Calculated properties

We ran HSE06 on Fe incorporated on the Al sublattice in corundum (aluminium oxide) (net spin moment: 5 μB for charge 0, 4 μB for charge -1) and found that its transition level above valence band (0/-1) is 4.22 eV and its transition level below conduction band (0/-1) is 3.90 eV.

We ran HSE06 on Mn on Hf's site in HfZrO4 in Pc (an ordered alloy, in its lowest form at each charge) (remark: not checked against measurements) and found that its transition level above valence band (0/-1) is 1.80 eV, its pressure coefficient of the transition level's height above the valence band (0/-1) is 8 meV/GPa and its pressure coefficient of the transition level's depth below the conduction band (0/-1) is 3 meV/GPa.

When an Ru atom inserted into amorphous SiOCN containing 11% H (average of the lowest-energy sites of the cells) is calculated with r2SCAN (remark: not checked against measurements; the glass is a bond-switching model), the transition level above valence band (+2/+1) is 0.25 eV, the transition level above valence band (+1/0) is 1.20 eV and the transition level above valence band (0/-1) is 2.79 eV.

We ran r2SCAN+rVV10 on Ni adsorbed on free-standing monolayer 1T-ZrS₂ (remark: such values missed their lab check) and found that its transition level above valence band (+2/+1) is -0.05 eV, its transition level below conduction band (+2/+1) is 1.59 eV, its transition level relative to the vacuum level (+2/+1) is -6.85 eV, its transition level above valence band (+1/0) is 0.49 eV, its transition level below conduction band (+1/0) is 1.05 eV and its transition level relative to the vacuum level (+1/0) is -6.31 eV.

When As on Si's site next to interstitial O in 4H-SiC in P63mc (in its lowest form at each charge) is calculated with HSE06 (remark: not checked against measurements), the transition level above valence band (+1/-1) is 2.17 eV, the pressure coefficient of the transition level's height above the valence band (+1/-1) is -1 meV/GPa and the pressure coefficient of the transition level's depth below the conduction band (+1/-1) is 3 meV/GPa.

We ran G₀W₀@r2SCAN + r2SCAN relaxation energies on Ta incorporated on the Hf sublattice in polar orthorhombic hafnium dioxide in Pca2₁ (remark: spin-orbit coupling matters here, and is left out; less sure for a partly filled d or f shell; an unsure finite-size correction; the host's gap may be too narrow; not converged with the cell's size; not checked against measurements) and found that its transition level above valence band (-3/-5) is 5.77 eV.

We ran dielectric-dependent range-separated hybrid r2SCAN on H adsorbed on free-standing monolayer 1T-ZrSe₂ (remark: a shallow level, mostly set by the cell's size; depends on the cell's size; such values missed their lab check) and found that its transition level above valence band (+1/0) is 1.28 eV, its transition level below conduction band (+1/0) is 0.54 eV and its transition level relative to the vacuum level (+1/0) is -5.21 eV.

We ran DD-RSH-CAM on As incorporated on the S sublattice in zincblende zinc(II) sulfide in F4̄3m (remark: this method missed its lab check) and found that its transition level above valence band (+2/+1) is 0.52 eV, its transition level below conduction band (+2/+1) is 3.57 eV, its transition level above valence band (+1/0) is 0.89 eV, its transition level below conduction band (+1/0) is 3.21 eV, its transition level above valence band (0/-1) is 1.54 eV and its transition level below conduction band (0/-1) is 2.55 eV.

When Te incorporated on the O sublattice in monoclinic zirconium oxide in P2₁/c (on O bonded to 4 Zr at 2.21 Å on average, magnetization 1 μB per cell at charge +5 and 0 μB per cell at charge +4, not the lowest-energy form at charge +4) is calculated with DD-r2SCAN (remark: it has rearranged away from the named sites; one charge is never the lowest (negative U); an unsure charge correction), the transition level above valence band (+5/+4) is 1.68 eV and the transition level below conduction band (+5/+4) is 4.34 eV.

We ran DD-r2SCAN on Rh incorporated on the Ga sublattice in monoclinic IGZO in P2/m (cation-ordered cell, M = 1 μB at charge +1, M = 2 μB at charge 0) and found that its transition level above valence band (+1/0) is 1.87 eV and its transition level below conduction band (+1/0) is 2.21 eV.

When an O vacancy defect adjacent to a Si vacancy defect in alpha-quartz silicon dioxide in P3₂21 (total magnetization (μB): 0 for q = 0, 1 for q = -1, metastable minimum for q = -1) is calculated with HISS (remark: this method missed its lab check), the transition level above valence band (0/-1) is 4.61 eV and the transition level below conduction band (0/-1) is 4.36 eV.

When Y on W's site in 2H-WS2 in P63/mmc is calculated with DD-RSH-CAM (remark: the carriers may be the host's own; this method missed its lab check), the transition level above valence band (-1/-2) is 0.98 eV and the transition level below conduction band (-1/-2) is 0.64 eV.

When W vacancy (V_W) in an unsupported 2H-WSe₂ monolayer is calculated with dielectric-dependent range-separated hybrid r2SCAN (remark: such values missed their lab check), the transition level above valence band (-1/-2) is 2.28 eV, the transition level below conduction band (-1/-2) is 0.30 eV and the transition level relative to the vacuum level (-1/-2) is -3.49 eV.

When Bi substitutional at the Ga site of freestanding single-layer GaSe is calculated with rev-vdW-DF2 (remark: such values missed their lab check), the transition level above valence band (+2/+1) is -0.38 eV, the transition level below conduction band (+2/+1) is 2.24 eV, the transition level relative to the vacuum level (+2/+1) is -6.39 eV, the transition level above valence band (+1/0) is 0.20 eV, the transition level below conduction band (+1/0) is 1.66 eV and the transition level relative to the vacuum level (+1/0) is -5.82 eV.

When Cr at a substitutional site in diamond-cubic germanium in Fd3̄m (net spin moment: 3 μB for charge -1, 4 μB for charge -2) is calculated with DD-r2SCAN (remark: one charge would lose its carrier to a band; this level is far from its measurements), the transition level above valence band (-1/-2) is 0.78 eV and the transition level below conduction band (-1/-2) is -0.08 eV. Experimentally, Ge (Fd-3m) has a defect level above the valence band of 0.07 eV (for Cr, double acceptor, first ionization) and a defect level below the conduction band of 0.364 eV (single crystal, for Cr, substitutional, acceptor, 2-/3-, apparent activation energy, DLTS).

We ran G₀W₀@r2SCAN + r2SCAN relaxation energies on Er incorporated on the Si sublattice in tetragonal GeSi₃ in P4̄m2 (chemically ordered alloy, 2g lattice site, coordination shell of 2 Si and 2 Ge with mean radius 2.38 Å) (remark: a charge may not be stable; not converged with the cell's size; not checked against measurements; 4f levels left out) and found that its transition level above valence band (+1/0) is 0.32 eV and its transition level above valence band (0/-1) is 0.48 eV.

When an interstitial Co atom in amorphous hydrogenated silicon carbonitride, a-SiCN:H, containing 39 at.% H (average of the lowest-energy sites of the cells) is calculated with PBEsol on r2SCAN geometries (remark: not checked against measurements; the glass is a bond-switching model; inside a band), the transition level above valence band (+2/+1) is -0.02 eV.

When O at an interstitial site in amorphous In-Ga-Zn oxide (In:Ga:Zn = 5:1:6 at. ratio) (at a site where it rests at charge 0 as a peroxide ion, with O bonded to In at 2.20 Å, In at 2.28 Å, In at 2.55 Å, and O bonded to In at 2.23 Å, In at 2.28 Å, Zn at 2.40 Å) is calculated with HSE06 (remark: a learned potential made the glass; not checked against measurements, and a related check on crystals missed; one site in one model; includes a lasting rearrangement of the glass), the transition level above valence band (0/-2) is 1.52 eV.

We ran r2SCAN on an added lanthanum atom in amorphous SiOₓ at x = 1.5 (average of the lowest-energy sites of the cells) (remark: not checked against measurements; the glass is a bond-switching model) and found that its transition level above valence band (+3/+1) is 0.29 eV and its transition level above valence band (+1/0) is 2.27 eV.

When Fe incorporated on the Ga sublattice in monoclinic GaAl₇N₈ (gallium aluminum nitride) in Cm (alloy with ordered site occupancies) is calculated with r2SCAN with HSE06 band edges (remark: less sure for a partly filled d or f shell; a charge may not be stable; the host's gap may be too narrow; this method missed its lab check), the transition level above valence band (+2/+1) is 0.26 eV and the transition level below conduction band (+2/+1) is 4.97 eV.

We ran HSE06 on a Si interstitial defect in cristobalite-like germanium diselenide in I4̄2d (remark: a lower state may be missing; the host's gap may be too narrow; this method missed its lab check) and found that its transition level above valence band (0/-1) is 1.44 eV, its transition level below conduction band (0/-1) is 1.04 eV, its transition level above valence band (-1/-2) is 1.72 eV and its transition level below conduction band (-1/-2) is 0.76 eV.

We ran G₀W₀@r2SCAN + r2SCAN relaxation energies on a C interstitial defect in zincblende cadmium(II) sulfide (remark: a lower state may be missing; an unsure finite-size correction; not converged with the cell's size; not checked against measurements) and found that its transition level above valence band (+4/+3) is 0.62 eV and its transition level above valence band (+3/+1) is 0.97 eV.

When Mo incorporated on the Al sublattice in YAG (yttrium aluminum garnet) in Ia3̄d (Wyckoff 16a site, 6-fold coordinated by O, mean neighbour distance 1.92 Å) is calculated with DD-RSH-CAM (remark: less sure for a partly filled d or f shell; the host's gap may be too wide), the transition level above valence band (+3/+2) is 2.26 eV, the transition level below conduction band (+3/+2) is 5.83 eV, the transition level above valence band (+2/+1) is 3.29 eV, the transition level below conduction band (+2/+1) is 4.80 eV, the transition level above valence band (+1/0) is 4.45 eV and the transition level below conduction band (+1/0) is 3.64 eV.

When Sn incorporated on the Se sublattice in 3R-indium monoselenide (Wyckoff 3a site, 3-fold coordinated by In, mean neighbour distance 2.65 Å) is calculated with HSE06, the transition level above valence band (0/-1) is 0.75 eV and the transition level below conduction band (0/-1) is 0.41 eV.

We ran HSE06 on B incorporated on the Si sublattice adjacent to a Si vacancy defect in zincblende GeSi (atomically ordered alloy, global-minimum geometry for each charge state q) (remark: the spin is unsure; not checked against measurements) and found that its transition level above valence band (0/-1) is 0.40 eV, its pressure coefficient of the transition level's height above the valence band (0/-1) is -6 meV/GPa and its pressure coefficient of the transition level's depth below the conduction band (0/-1) is -12 meV/GPa.

When a vacancy of S in free-standing monolayer GaS is calculated with dielectric-dependent range-separated hybrid r2SCAN (remark: such values missed their lab check), the transition level above valence band (+1/0) is 1.01 eV, the transition level below conduction band (+1/0) is 3.28 eV, the transition level relative to the vacuum level (+1/0) is -6.33 eV, the transition level above valence band (0/-1) is 3.09 eV, the transition level below conduction band (0/-1) is 1.20 eV and the transition level relative to the vacuum level (0/-1) is -4.25 eV.

We ran DD-r2SCAN on a Ta interstitial defect in diamond cubic silicon in Fd3̄m (energetically preferred configuration in each charge state) and found that its transition level above valence band (0/-1) is 0.91 eV, its pressure coefficient of the transition level's height above the valence band (0/-1) is -16 meV/GPa and its pressure coefficient of the transition level's depth below the conduction band (0/-1) is -1 meV/GPa. As measured, Si (Fd-3m) has a defect level below the conduction band of 0.22 eV (for Ta, acceptor, probably interstitial).

We ran G₀W₀@r2SCAN + r2SCAN relaxation energies on Bi incorporated on the Ga sublattice in zincblende gallium(III) arsenide in F4̄3m (remark: spin-orbit coupling matters here, and is left out; not converged with the cell's size; not checked against measurements) and found that its transition level above valence band (+1/0) is 0.87 eV.

We ran DD-RSH-CAM on Sn incorporated on the S sublattice in 1T-hafnium disulphide (remark: not converged with the cell's size) and found that its transition level above valence band (+4/+2) is 1.47 eV and its transition level below conduction band (+4/+2) is 0.58 eV.

When interstitial B in α-SnO in P4/nmm is calculated with DD-RSH-CAM + a hydrogenic model with r2SCAN's band mass (remark: an unsure finite-size correction; a lower state may be missing; the host's gap may be too wide; this method missed its lab check), the transition level above valence band (+1/0) is 0.49 eV and the transition level below conduction band (+1/0) is 0.01 eV.

When Co incorporated on the Ga sublattice in wurtzite gallium(III) nitride (net spin moment: 5 μB for charge +1, 4 μB for charge 0) is calculated with r2SCAN (remark: this method missed its lab check), the transition level above valence band (+1/0) is 0.14 eV and the transition level below conduction band (+1/0) is 2.23 eV.

We ran HSE06 + a hydrogenic model with r2SCAN's band mass on La incorporated on the Sr sublattice in cubic strontium titanium oxide (remark: less sure for a partly filled d or f shell; the host's gap is unsure; this method missed its lab check) and found that its transition level above valence band (+1/0) is 3.33 eV and its transition level below conduction band (+1/0) is 0.00 eV.